Calculations on Ga1 Mo3 Sn1 Zr3 in R3 (at 12 GPa) with PBEsol yield a unit-cell edge length a of 7.265 angstrom, a cell length c of 8.797 angstrom, a D_calc of 9.292 g/cm^3, an average distance from each atom to its closest neighbor of 2.583 angstrom, a shortest center-to-vertex distance in the Sn coordination polyhedron of 2.828 angstrom and a maximum distance from Sn to its first-shell neighbors of 2.929 angstrom.